{"formula": "trigonal Zn5MgTe6", "sg": "P3m1", "xc": "GGA-PBEsol", "volume [Å³/atom]": 28.8}